formula & symmetry & functional & wavelength of the dip in reflectivity [nm] & R_min at the reflectivity dip [%] \\
\hline
monoclinic Mg2TaNbN4 & P2/m, no. 10 & r²SCAN & 580 & 8 \\
tetragonal CeAl4 & I4/mmm, no. 139 & r²SCAN & 650 & 56 \\
Fe7CoN2 & Fm-3m & r²SCAN & 400 & 43 \\
ZrAgZn17 & R3m & r²SCAN & 630 & 63 \\
YRhGe & Pnma & r²SCAN & 660 & 42 \\
Ba3Ca4Ag4 & Immm & r²SCAN & 430 & 39 \\
tetragonal Ca2Au3ZnGa4 & P-4m2, no. 115 & r²SCAN & 680 & 58 \\
tetragonal CaNi4P3 & P4/mmm, no. 123 & r²SCAN & 610 & 39 \\
tetragonal YScMgCo & P4mm, no. 99 & r²SCAN & 620 & 49 \\
orthorhombic SrIrZn2 & Cmcm, no. 63 & r²SCAN & 410 & 50 \\
La3Pd4Ga4 & Immm & r²SCAN & 400 & 36 \\
orthorhombic ScRuIrIn & Pmmm, no. 47 & r²SCAN & 440 & 43 \\
tetragonal Fe7Ir & P4/mmm, no. 123 & r²SCAN & 420 & 49 \\
tetragonal Sc2Sb & P4/nmm, no. 129 & r²SCAN & 550 & 33 \\
La2RhN3 & Immm & r²SCAN & 640 & 30 \\
hexagonal LaRhCu & P-6m2, no. 187 & r²SCAN & 430 & 50 \\
rhombohedral CaCo2Zn & R3m, no. 160 & r²SCAN & 650 & 47 \\
rhombohedral Sc4Co2NiIr & R-3m, no. 166 & r²SCAN & 530 & 41 \\
trigonal Ti2Rh4Zn3 & P-3m1, no. 164 & r²SCAN & 420 & 51 \\
TaNi2Pt & Cmcm & r²SCAN & 580 & 57 \\
rhombohedral Ni3Sn2As2 & R-3m, no. 166 & r²SCAN & 420 & 51 \\
tetragonal BaScSb & P4/nmm, no. 129 & r²SCAN+rVV10 & 580 & 25 \\
tetragonal InCrSeF2 & P4/mmm, no. 123 & r²SCAN & 460 & 14 \\
cubic CaYZn2 & Fm-3m, no. 225 & r²SCAN & 630 & 44 \\